Simulation summary

compound	space group	functional	result
cubic KLi₂Bi	Fm3̄m	DFT-r2SCAN	formation energy per atom -0.55 eV/atom
rhombohedral Ag₂PSe₃	R3̄	optB86b-vdW	computed minimum vertical gap between the valence and conduction bands 0.34 eV
tetragonal CaPtGe₃	I4mm	DFT-r2SCAN	theoretical density 7.60 g/cc; crystal binding energy relative to isolated atoms 4.47 eV/atom; D(EF) 0.28 per eV per atom
monoclinic LuSeF	P2₁/m	r²SCANh	volume per atom 20.2 Å^3/atom
ScMn6Si6	P6/mmm	DFT-r2SCAN	maximum atomic magnetic moment μ_max 2.20 Bohr magnetons; magnetisation μ0M 0.00 T; abs(P(EF)) 0.0 %; energy of the lowest non-ferromagnetic order relative to the ferromagnetic state -11 meV per magnetic atom
Ag2WTe4	I-42m	r²SCAN+rVV10	magnetization M 0.00 μ_B/atom
monoclinic La₃ThO₅N	Pm	DFT-HSE06	magnetization M 0.00 μ_B/atom
Tl2CdF4	I4/mmm	a fit to the RPA's screening (on r²SCAN's bands)	reciprocal screening length 1.26 Å⁻¹